DFT results

Compound & Symmetry & Theory & Result \\
\hline
PtCuAu$_2$ & P4mm & r²SCAN & formation energy -0.06 eV atom⁻¹ \\
TaMo & Pm$\bar{3}$m & r²SCAN & wavelength of the dip in reflectivity 480 nm; reflectance at the dip minimum 48 % \\